Computed values

Task: estimate the DFT-r2SCAN result for hexagonal BaPt4In6 (P-6m2).
Answer: minimum platinum–indium bond distance d_min 2.73 Å and minimum barium–indium bond distance d_min 3.48 Å

Task: estimate the DFT-r2SCAN result for tetragonal Fe4Ir5Ga (P4/mmm).
Answer: minimum iron–iridium bond distance d_min 2.58 Å and minimum iridium–gallium bond distance d_min 2.60 Å

Q: What does DFT-r2SCAN give for monoclinic Ac5Nb2O12 (C2/m)?
A: The minimum niobium–oxygen bond distance d_min is 1.96 Å and the minimum actinium–oxygen bond distance d_min is 2.51 Å.

Task: estimate the r2SCAN+rVV10 result for triclinic C14H11ClO2 (P-1).
Answer: minimum hydrogen–oxygen bond distance d_min 1.00 Å, minimum carbon–hydrogen bond distance d_min 1.08 Å, minimum carbon–oxygen bond distance d_min 1.25 Å, distance between nearest carbon atoms 1.38 Å and minimum carbon–chlorine bond distance d_min 1.73 Å

Q: What does DFT-r2SCAN give for YPd3Au2 (Cmmm)?
A: The minimum palladium–gold bond distance d_min is 2.86 Å and the minimum yttrium–palladium bond distance d_min is 2.87 Å.

Q: What does r2SCAN+rVV10 give for trigonal La3PSe2 (P-3m1)?
A: The minimum lanthanum–phosphorus bond distance d_min is 2.97 Å and the minimum lanthanum–selenium bond distance d_min is 3.04 Å.

Q: What does DFT-r2SCAN give for rhombohedral Li6CdPb (R-3m)?
A: The distance between nearest lithium atoms is 2.74 Å, the minimum lithium–lead bond distance d_min is 2.87 Å and the minimum lithium–cadmium bond distance d_min is 2.89 Å.

Task: estimate the DFT-r2SCAN result for rhombohedral AgNbO3 (R-3).
Answer: minimum niobium–oxygen bond distance d_min 1.90 Å and minimum silver–oxygen bond distance d_min 2.40 Å

Q: What does DFT-r2SCAN give for BaIrCu2 (R3m)?
A: The minimum iridium–copper bond distance d_min is 2.50 Å, the distance between nearest copper atoms is 2.51 Å and the minimum barium–copper bond distance d_min is 2.94 Å.

Q: What does DFT-r2SCAN give for orthorhombic Zr5Ru6In (Immm)?
A: The minimum zirconium–ruthenium bond distance d_min is 2.77 Å and the minimum ruthenium–indium bond distance d_min is 2.85 Å.

Task: estimate the DFT-r2SCAN result for LaAu2As2 (I4/mmm).
Answer: distance between nearest arsenic atoms 2.68 Å, minimum gold–arsenic bond distance d_min 2.72 Å and minimum lanthanum–arsenic bond distance d_min 3.25 Å

Task: estimate the DFT-r2SCAN result for orthorhombic ordered Hf2.5Zr2.5Sn3 (Amm2).
Answer: distance between nearest hafnium atoms 2.88 Å, minimum hafnium–tin bond distance d_min 2.90 Å and minimum zirconium–tin bond distance d_min 2.90 Å

Task: estimate the r2SCAN+rVV10 result for rhombohedral Rb3K2AuP2 (R-3m).
Answer: minimum gold–phosphorus bond distance d_min 2.41 Å, minimum potassium–phosphorus bond distance d_min 3.32 Å, minimum rubidium–gold bond distance d_min 3.41 Å and minimum rubidium–potassium bond distance d_min 3.55 Å

Q: What does r2SCAN+U+rVV10 give for monoclinic TlCaMnCl5 (C2/c)?
A: The minimum manganese–chlorine bond distance d_min is 2.37 Å, the minimum calcium–chlorine bond distance d_min is 2.63 Å and the minimum thallium–chlorine bond distance d_min is 3.04 Å.

Task: estimate the DFT-r2SCAN result for trigonal Sr3Zn2In2Ge4 (P-3m1).
Answer: minimum zinc–germanium bond distance d_min 2.55 Å, minimum indium–germanium bond distance d_min 2.69 Å and minimum strontium–germanium bond distance d_min 3.21 Å

Q: What does DFT-r2SCAN give for langbeinite-type Tl2Mg2Mo3O12?
A: The minimum molybdenum–oxygen bond distance d_min is 1.75 Å, the minimum magnesium–oxygen bond distance d_min is 2.04 Å and the minimum thallium–oxygen bond distance d_min is 2.93 Å.

Q: What does DFT-r2SCAN give for tetragonal BaUON2 (P4/mmm)?
A: The minimum uranium–nitrogen bond distance d_min is 2.13 Å, the minimum uranium–oxygen bond distance d_min is 2.23 Å and the minimum barium–oxygen bond distance d_min is 3.01 Å.

Q: What does DFT-r2SCAN give for Mg5In6Al (Immm)?
A: The minimum magnesium–indium bond distance d_min is 3.09 Å and the minimum magnesium–aluminum bond distance d_min is 3.14 Å.

Task: estimate the DFT-r2SCAN result for tetragonal Hf4MnRu3 (P4/mmm).
Answer: minimum hafnium–manganese bond distance d_min 2.74 Å and minimum hafnium–ruthenium bond distance d_min 2.77 Å

Task: estimate the DFT-r2SCAN result for PrAgAl2 (R-3m).
Answer: minimum silver–aluminum bond distance d_min 2.72 Å, minimum praseodymium–aluminum bond distance d_min 3.25 Å and minimum praseodymium–silver bond distance d_min 3.27 Å

Task: estimate the r2SCAN+rVV10 result for RbLi2Sb (Pmmn).
Answer: minimum lithium–antimony bond distance d_min 2.80 Å and minimum rubidium–lithium bond distance d_min 3.52 Å

Task: estimate the DFT-r2SCAN result for tetragonal Sr2Pt3Zn4Sn (P-4m2).
Answer: minimum platinum–zinc bond distance d_min 2.53 Å, minimum zinc–tin bond distance d_min 2.69 Å and minimum strontium–platinum bond distance d_min 3.26 Å

Task: estimate the DFT-r2SCAN result for NaBeCrSe3 (Cmcm).
Answer: minimum beryllium–selenium bond distance d_min 2.20 Å, minimum chromium–selenium bond distance d_min 2.55 Å and minimum sodium–selenium bond distance d_min 3.05 Å

Q: What does DFT-r2SCAN give for monoclinic Tl3Mn2CrS6 (C2/m)?
A: The minimum chromium–sulfur bond distance d_min is 2.44 Å, the minimum manganese–sulfur bond distance d_min is 2.46 Å and the minimum thallium–sulfur bond distance d_min is 3.15 Å.

Q: What does DFT-r2SCAN give for cubic Co2PdS4 (Fd-3m)?
A: The minimum cobalt–sulfur bond distance d_min is 2.25 Å and the minimum palladium–sulfur bond distance d_min is 2.32 Å.

Task: estimate the DFT-r2SCAN result for monoclinic LaGaZrO5 (C2/c).
Answer: minimum gallium–oxygen bond distance d_min 1.84 Å, minimum zirconium–oxygen bond distance d_min 2.03 Å and minimum lanthanum–oxygen bond distance d_min 2.34 Å

Task: estimate the r2SCAN+U result for AlVO3 (P-1).
Answer: minimum aluminum–oxygen bond distance d_min 1.85 Å and minimum vanadium–oxygen bond distance d_min 1.97 Å

Task: estimate the DFT-r2SCAN result for monoclinic AsPO5 (C2/c).
Answer: minimum phosphorus–oxygen bond distance d_min 1.53 Å and minimum arsenic–oxygen bond distance d_min 1.77 Å

Task: estimate the r2SCAN+rVV10 result for orthorhombic SrEuGeSe4 (Ama2).
Answer: minimum germanium–selenium bond distance d_min 2.37 Å, minimum europium–selenium bond distance d_min 2.94 Å and minimum strontium–selenium bond distance d_min 3.03 Å

Task: estimate the r2SCAN+rVV10 result for monoclinic C15H12ClNO2 (C2).
Answer: minimum hydrogen–nitrogen bond distance d_min 1.03 Å, minimum carbon–hydrogen bond distance d_min 1.08 Å, minimum carbon–oxygen bond distance d_min 1.24 Å, distance between nearest carbon atoms 1.39 Å and minimum carbon–chlorine bond distance d_min 1.74 Å

Task: estimate the DFT-r2SCAN result for Zr3Ru2Ir (P4/mmm).
Answer: minimum zirconium–ruthenium bond distance d_min 2.82 Å and minimum zirconium–iridium bond distance d_min 2.83 Å

Q: What does r2SCAN+rVV10 give for bischofite (MgCl2·6H2O)?
A: The minimum oxygen–hydrogen bond distance d_min is 0.97 Å, the minimum magnesium–oxygen bond distance d_min is 2.04 Å and the minimum hydrogen–chlorine bond distance d_min is 2.15 Å.